Calculated properties

compound & symmetry & functional & remark & energy of formation [eV/atom] \\
\hline
hexagonal MoP & No. 194 & PET-OMAD-S (machine-learned potential) & - & -0.7 \\
tetragonal CuIn$_{2}$PS$_{2}$ & No. 119 & HSE06 & doubtful: it includes the strain energy of another functional's geometry & -0.5 \\
trigonal Ba$_{2}$PbS$_{3}$ & No. 164 & HSE06 & doubtful: it includes the strain energy of another functional's geometry & -1.7 \\
rhombohedral InGa$_{5}$Al$_{2}$P$_{8}$ & No. 160 & r2SCAN & - & -0.5 \\
NbPSe & Immm & optB86b-vdW & - & -0.8 \\
trigonal HfNi$_{2}$P$_{2}$ & No. 164 & PBEsol & - & -0.9 \\
cubic YPt$_{5}$ & No. 216 & r²SCAN+SOC & - & -0.6 \\
tetragonal CdHg$_{4}$SSe$_{4}$ & No. 119 & r²SCAN+rVV10 & - & -0.3 \\
rhombohedral In$_{3}$Al$_{2}$NSb$_{4}$ & No. 160 & PBEsol & - & 0.0 \\
Nb4As3P & C2 & LDA & - & -0.9 \\
rhombohedral AgSCO$_{3}$F$_{3}$ & No. 148 & PBEsol+D3 & doubtful: it includes the strain energy of another functional's geometry & -1.3 \\
trigonal LaYCN$_{2}$O$_{2}$ & No. 156 & PBEsol & - & -2.2 \\